formula	symmetry	case	theory	calculated band gap [eV]
ScPt2In	P4/mmm	(110) surface, 17.0 Å film	HSE	0.0
Ca2FP	Pmmn, No. 59	(010) surface plane, film 4.2 angstroms in thickness	HSE	1.0
AlPt6Y2	-	(001) film, ~12 Å thick, indexed on the ordered crystal's axes, outermost Pt replaced by Cu	GGA-PBEsol	0.0
NbRh3	Pm-3m, No. 221	-	MS1	0.0